In5IrLa [P4/mmm] by phonons alone in PBEsol, at 300 K → mean free path of electrons at 300 K 12.9 nm
PbLaO2I [Cmcm] by HSE06 → volume 23.8 Å³/atom
Ra2TlN [Cmcm] by r2SCAN+rVV10 → net magnetic moment 0.00 μB/atom
ScYAs2 [P4/mmm] by r²SCAN → formation energy -1.66 eV/atom
ZrO2 [Pbcn] by vdW-DF3-opt2 → formation energy -3.63 eV/atom; vs measured: ZrO2 (monoclinic, P21/c): formation enthalpy -1100.6 kJ/mol (298 K)
IrPS [Pmn21] by r²SCAN → formation energy -0.85 eV/atom
Pb2(CO3)Br2 [P4/mbm] by r2SCAN+rVV10 → density 6.73 g/cm³, energy above competing phases -20 meV/atom, cohesive energy 4.55 eV/atom; vs measured: Pb2(CO3)Br2 (phase not stated): density 6.55 g/cm³ (single crystal, 288 K, synthetic tetragonal crystals, specific gravity)
BiPb2F4 [R3m] by r2SCAN+rVV10 → calculated band gap 0.85 eV
RhYB4 [Cmmm] by PBEsol, at 300 K with vibrations → volume at 300 K with vibrations by PBEsol 10.09 Å³ per atom
ZrPbBa2O6 [R-3] by HSE06 → calculated band gap 3.77 eV
IrOsSc2 [Fm-3m] by r²SCAN → net magnetic moment 0.00 μB/atom
Al2Y2Ca [Cmmm] by r²SCAN → calculated band gap 0.00 eV
AlPdMg [Cmcm] by r²SCAN → net magnetic moment 0.00 μB/atom
Ga2NaGe2 [P-3m1] by PBE → net magnetic moment 0.00 μB/atom
LuSBr [Pmmn] by r2SCAN+D4 → static dielectric constant 9.3
AlSbI5 [C2] by r2SCAN+rVV10 → density 4.27 g/cm³, energy above competing phases 29 meV/atom, cohesive energy 2.50 eV/atom
Al3Pd4Li [Im-3m] by r2SCAN, from the optical spectrum → plasma energy of the free electrons 7.03 eV
LiTiPdIn [F-43m] by HSE06 → calculated least direct gap 1.38 eV
Th3IrC [Cmcm] by r²SCAN → density 12.75 g/cm³, energy above competing phases 55 meV/atom, cohesive energy 7.09 eV/atom, states at Fermi level 0.94 per eV per atom
AlZnNi3Ge [P-6m2], spin-restricted by r²SCAN → formation energy -0.31 eV/atom
Ti2O3(C2O4) [P-1] by r2SCAN+rVV10 → net magnetic moment 0.00 μB/atom
LuKO2 [R-3m] by HSE06 (remark: without LO-TO splitting) → highest zone-center phonon frequency 501 cm-1
BiAgLi6O6 [R-3m] by r²SCAN → density 5.20 g/cm³, energy above competing phases 36 meV/atom, cohesive energy 3.86 eV/atom
NbOCl2 [Pmn21], gap: HSE06, wavelength: 589, thickness: 500 by r2SCAN with independent particles and HSE06's gap, at long wavelengths → long-wave refractive index by independent particles 2.21, long-wave birefringence by independent particles 0.479